PBEsol predicts that PdNiSi2 (P21/m) (+1% biaxial strain in the (001) plane) has a maximum distance from Pd to its first-shell neighbors of 2.822 Å and a strain perpendicular to the (001) plane of -1.195 %. PBEsol gives Ag2CoMnO4 (I-4m2) a total magnetic moment per atom of 0.7 μB/atom. SevenNet-0 (machine-learned potential) gives monoclinic Zr6Al2CO (C2/m) a V/N of 18 Å³/atom. PBE predicts that monoclinic Pt2Ni2SiGe3 (Pm) (-0.5% uniaxial strain parallel to [001]) has a density of states within about 0.2 eV of the Fermi energy of 0.389 states/eV per atom, a strain energy per atom of 0.099 meV/atom and a uniaxial stress (tension positive) of -0.637 GPa.